Simulation summary

Formula & System & Functional & Remark & Energy of the saddle point relative to the starting site (without zero-point energy) [eV] \\
\hline
outward diffusion of S at the ferromagnetic Co(0001) surface & 2.1 S atoms/nm², from its most stable site 2.15 to 4.3 Å deep to that on the surface & RPBE on rescaled rev-vdW-DF2 geometries & not checked against measurements; metastable, as a structure with a displaced host atom lies lower; the saddle leads to a state with a displaced host atom; not the effective barrier, as the route passes a lower minimum that would trap the atom & 0.12 \\
H migration (inward) at TaSi2(10-12) (Si termination) & H coverage 9.8 nm⁻² (10 per cell), least strongly bound atom, lowest-energy subsurface site at depth ≤ 2.15 Å → lowest-energy site at depth 2.15–4.3 Å, others stay on the surface & r2SCAN+rVV10 on rescaled rev-vdW-DF2 geometries & not checked against measurements; metastable, as a structure with another adatom moved lies lower; the saddle leads to a state with another adatom moved; not the effective barrier, as the route passes a lower minimum that would trap the atom & 0.51 \\
outdiffusion of atomic sulfur at the aluminum/ruthenium-terminated RuAl(110) surface & 1.3 S/nm², most stable site at 2.15–4.3 Å depth → most stable site at depth ≤ 2.15 Å & r2SCAN+rVV10 on rescaled rev-vdW-DF2 geometries & not checked against measurements; the slab may have a lower magnetic state; metastable, as a structure with a displaced host atom lies lower; the saddle leads to a state with a displaced host atom; not the effective barrier, as the route passes a lower minimum that would trap the atom & 0.80 \\
outward diffusion of P at the TiN(100) surface & 1.4 P·nm⁻², most stable 2.15–4.3 Å subsurface site → most stable surface site & rev-vdW-DF2 & not checked against measurements; metastable, as a structure with a displaced host atom lies over 1 eV lower; the saddle leads to a state with a displaced host atom; not the effective barrier, as the route passes a lower minimum that would trap the atom & 0.46 \\
outward diffusion of N at the Ni/Si-terminated NiSi(010) surface & axes b < a < c, the most weakly bound atom of an adsorbed layer of 10.4 N atoms/nm² (6 per cell), with the others left on the surface, from its most stable site 2.15 to 4.3 Å deep to that up to 2.15 Å deep & RPBE on rescaled rev-vdW-DF2 geometries & not checked against measurements; a whole plane shifted sideways, so it may depend on the slab's size; not the effective barrier, as the route passes a lower minimum that would trap the atom & 0.86 \\
inward diffusion of N at the Si/Ti-terminated TiSi(210) surface & axes b < c < a, the most weakly bound atom of an adsorbed layer of 10.3 N atoms/nm² (10 per cell), with the others left on the surface, from its most stable site on the surface to that up to 2.15 Å deep & rev-vdW-DF2 & not checked against measurements; the layer reconstructs the surface, and other reconstructions may be lower; metastable, as a structure with one of the layer's atoms under the surface lies lower; not the effective barrier, as the route passes a lower minimum that would trap the atom & 1.73 \\
inward diffusion of O at the stepped Rh(211) surface & the most weakly bound atom of an adsorbed layer of 9.9 O atoms/nm² (7 per cell), with the others left on the surface, from its most stable site up to 2.15 Å deep to that 2.15 to 4.3 Å deep & BEEF-vdW on rescaled rev-vdW-DF2 geometries & not checked against measurements; metastable, as a structure with another adatom moved lies lower; a whole plane shifted sideways, so it may depend on the slab's size; a lower route may have been missed; not the effective barrier, as the route passes a lower minimum that would trap the atom & 1.94 \\
outward diffusion of S at the Si/Ti-terminated C54-TiSi2(131) surface & axes a < b < c, 1.4 S atoms/nm², from its most stable site 2.15 to 4.3 Å deep to that on the surface & BEEF-vdW on rescaled rev-vdW-DF2 geometries & not checked against measurements; a host atom moved far off its site; metastable, as a structure with a displaced host atom lies over 1 eV lower; a lower minimum on the inner side makes the barrier from there higher; the saddle leads to a state with a displaced host atom; not the effective barrier, as the route passes a lower minimum that would trap the atom & 0.23 \\
N migration (inward) at ZrSi2(021) (Si termination) & axes c < a < b, 1.6 N atoms/nm², from its most stable site up to 2.58 Å deep to that 2.58 to 5.16 Å deep & rev-vdW-DF2 & not checked against measurements; a host atom moved far off its site; not the effective barrier, as the route passes a lower minimum that would trap the atom & 1.55 \\
diffusion of subsurface O toward the Al-terminated Al3Ti(110) surface & 4 O adatoms per cell (5.7 nm⁻²), the most weakly bound one resurfacing from its preferred site at most 2.15 Å deep to its preferred surface site while the rest remain adsorbed & RPBE on rescaled rev-vdW-DF2 geometries & not checked against measurements; a lower minimum on the inner side makes the barrier from there higher; the highest saddle may be that of a move along the surface; the saddle leads to a state with another adatom moved; not the effective barrier, as the route passes a lower minimum that would trap the atom & 0.26 \\
diffusion of subsurface O toward the Si-terminated Mo3Si(110) surface & O overlayer of areal density 4.4 nm⁻² (3 atoms per cell), most weakly held atom rising from its optimal site 2.15 to 4.3 Å beneath the surface to its optimal site no more than 2.15 Å beneath it, remainder left adsorbed & rev-vdW-DF2 & not checked against measurements; not the effective barrier, as the route passes a lower minimum that would trap the atom & 0.45 \\
outward hopping of atomic phosphorus at Si-terminated tetragonal MoSi2(112) & 1.2 P/nm², most stable site at 2.15–4.3 Å depth → most stable site at depth ≤ 2.15 Å & BEEF-vdW on rescaled rev-vdW-DF2 geometries & not checked against measurements; metastable, as a structure with a displaced host atom lies over 1 eV lower; the saddle leads to a state with a displaced host atom; not the effective barrier, as the route passes a lower minimum that would trap the atom & 0.15 \\
hydrogen in-diffusion at the N-terminated ε-TaN(10-11) surface & 1.2 H/nm², most stable site at depth ≤ 2.15 Å → most stable site at 2.15–4.3 Å depth & r2SCAN+rVV10 on rescaled rev-vdW-DF2 geometries & not checked against measurements; the saddle leads to a state with a displaced host atom; not the effective barrier, as the route passes a lower minimum that would trap the atom & 1.41 \\
Cl migration (inward) at NbSi2(10-12) (Si termination) & 1.0 Cl/nm², most stable site at depth ≤ 2.15 Å → most stable site at 2.15–4.3 Å depth & BEEF-vdW on rescaled rev-vdW-DF2 geometries & not checked against measurements; a host atom moved far off its site; metastable, as a structure with a displaced host atom lies over 1 eV lower; the saddle leads to a state with a displaced host atom; not the effective barrier, as the route passes a lower minimum that would trap the atom & 1.39 \\
outdiffusion of atomic nitrogen at the silicon/titanium-terminated Ti5Si3(0001) surface & N overlayer of areal density 10.4 nm⁻² (5 atoms per cell), most weakly held atom rising from its optimal site 2.15 to 4.3 Å beneath the surface to its optimal site no more than 2.15 Å beneath it, remainder left adsorbed & RPBE on rescaled rev-vdW-DF2 geometries & not checked against measurements; metastable, as a structure with one of the layer's atoms under the surface lies lower; not the effective barrier, as the route passes a lower minimum that would trap the atom & 2.38 \\
inward diffusion of N at the stepped Ru(10-15) surface & the most weakly bound atom of an adsorbed layer of 4.9 N atoms/nm² (5 per cell), with the others left on the surface, from its most stable site up to 2.15 Å deep to that 2.15 to 4.3 Å deep & r2SCAN+rVV10 on rescaled rev-vdW-DF2 geometries & not checked against measurements; not the effective barrier, as the route passes a lower minimum that would trap the atom & 2.48 \\
oxygen diffusion from below toward the W(110) surface & O overlayer of areal density 10.5 nm⁻² (6 atoms per cell), most weakly held atom rising from its optimal site 2.15 to 4.3 Å beneath the surface to its optimal site no more than 2.15 Å beneath it, remainder left adsorbed & RPBE on rescaled rev-vdW-DF2 geometries & not checked against measurements; not the effective barrier, as the route passes a lower minimum that would trap the atom & 0.69 \\